PBEsol gives In₂Pt₃ (space group P6₃/mmc, no. 194) (-1.5% [0001] uniaxial strain) a mean transverse strain of 0.275 %.
PBE+D3(BJ) predicts that Mo2S3Se (space group P3m1) (-1% uniaxial strain along [1-100]) has a mean transverse strain of 0.184 %.
r2SCAN gives ordered Hf₀.₃₇₅Zr₀.₆₂₅N (space group P6̄m2, no. 187) (+0.75% [0001] uniaxial strain) a mean transverse strain of -0.136 %.
PBEsol predicts that C₆Si₅Ti (space group P3m1, no. 156) (-1% [112̄0] uniaxial strain) has a mean transverse strain of 0.181 %.
PBEsol predicts that HfTaSi2 (space group R-3m) (+1% uniaxial strain along [11-20]) has a mean transverse strain of -0.397 %.
PBE predicts that BaPbTeSe (space group R3m) (+0.5% uniaxial strain along [0001]) has a mean transverse strain of -0.174 %.
PBEsol gives Co₃Fe₂Ni₃ (space group P4mm, no. 99) (-0.75% [110] uniaxial strain) a mean transverse strain of 0.214 %.
r2SCAN gives Ba₂NbO₆Ru (space group P4/mmm, no. 123) (+2% [110] uniaxial strain) a mean transverse strain of -0.515 %.
r2SCAN gives Co₉TaTiW (space group P3m1, no. 156) (-2.4% [0001] uniaxial strain) a mean transverse strain of 0.541 %.
PBEsol predicts that HfO₂ (space group P4₂/nmc, no. 137) (+3% [001] uniaxial strain) has a mean transverse strain of -0.304 %.
PBE+D3(BJ) gives Pt₂SnTe₆ (space group P3̄m1, no. 164) (-1% [11̄00] uniaxial strain) a mean transverse strain of 0.357 %.
PBEsol predicts that wurtzite AlN (+0.5% [11̄00] uniaxial strain) has a mean transverse strain of -0.128 %.
PBEsol predicts that ordered Sn₀.₃₇₅Ge₀.₆₂₅ (space group P3m1, no. 156) (+2.25% [112̄0] uniaxial strain) has a mean transverse strain of -0.651 %.
r2SCAN gives GeHfRh (space group P6̄2m, no. 189) (-1% [0001] uniaxial strain) a mean transverse strain of 0.399 %.
PBEsol gives W2Mn3Si (space group P63/mmc) (-1.2% uniaxial strain along [0001]) a mean transverse strain of 0.317 %.
PBEsol gives Co₉Ta₂W (space group R3m, no. 160) (-0.75% [112̄0] uniaxial strain) a mean transverse strain of 0.203 %.
PBEsol gives MgCdSnGeO6 (space group R3) (+2% uniaxial strain along [1-100]) a mean transverse strain of -0.600 %.
PBEsol gives ordered MgS₀.₅Se₀.₅ (space group P4̄m2, no. 115) (+0.5% [110] uniaxial strain) a mean transverse strain of -0.210 %.
PBEsol predicts that Cd4SnSiO8 (space group I-4) (+1.5% uniaxial strain along [001]) has a mean transverse strain of -0.592 %.
PBEsol predicts that ordered Cd₀.₅Zn₀.₅Se (space group P3m1, no. 156) (-1% [11̄00] uniaxial strain) has a mean transverse strain of 0.327 %.
PBEsol predicts that ordered Sc₀.₇₅In₀.₂₅N (space group R3̄m, no. 166) (+2.4% [0001] uniaxial strain) has a mean transverse strain of -0.433 %.
PBE+D3(BJ) predicts that Sn4S4Se3Te (space group P3m1) (-1% uniaxial strain along [11-20]) has a mean transverse strain of 0.306 %.
PBE predicts that LaO₆Sc₂Y (space group P6̄m2, no. 187) (+3% [11̄00] uniaxial strain) has a mean transverse strain of -1.001 %.
PBEsol predicts that O₃Sc₂ (space group R3̄c, no. 167) (-2% [0001] uniaxial strain) has a mean transverse strain of 0.488 %.
PBEsol predicts that ordered Ge₁.₅Si₁.₅N₄ (space group R3, no. 146) (-2.4% [0001] uniaxial strain) has a mean transverse strain of 0.488 %.
PBEsol predicts that alpha-KHF2 (space group I4/mcm) (-1.5% uniaxial strain along [110]) has a mean transverse strain of 0.346 %.
PBEsol predicts that ordered Sn₀.₁Si₀.₄Ge₀.₅ (space group I4̄m2, no. 119) (+0.5% [110] uniaxial strain) has a mean transverse strain of -0.140 %.
PBE predicts that AlN₆Sc₂Y₃ (space group P3m1, no. 156) (-1.2% [112̄0] uniaxial strain) has a mean transverse strain of 0.317 %.
PBE+D3(BJ) gives ordered InSe₀.₅S₀.₅ (space group R3m, no. 160) (+0.75% [0001] uniaxial strain) a mean transverse strain of -0.110 %.
PBE gives AlInMgO₄ (space group R3m, no. 160) (+1% [11̄00] uniaxial strain) a mean transverse strain of -0.318 %.
PBE predicts that GeN₆Si₂Zn₃ (space group P31m, no. 157) (+1.6% [112̄0] uniaxial strain) has a mean transverse strain of -0.387 %.
PBEsol gives Co2Ni3Si10 (space group R-3m) (+1% uniaxial strain along [0001]) a mean transverse strain of -0.239 %.